DFT results

Crystal	Space group	Case	Functional	Distance from the S atom to its nearest neighbour, Ta (charge +1) [Å]	Displacement of the S atom from the lattice site (charge +1) [Å]
Ta3N5 (tantalum(V) nitride)	Cmcm	S incorporated on the N sublattice, on the 8f site with 3 Ta neighbours at a mean 2.01 Å	DD-RSH-CAM	2.37	0.81